Simulation summary

FeF4 [R-3c] by r²SCAN+U -> volume 12.5 Å³/atom
PdSeS [P212121, orthorhombic] by r²SCAN+rVV10 -> volume 20.5 Å³/atom
Fe2VO5 [C2/c] by r²SCAN+U -> volume 10.3 Å³/atom
Ge3TeSe2 [P3m1, trigonal] by r²SCAN+rVV10 -> volume 24.3 Å³/atom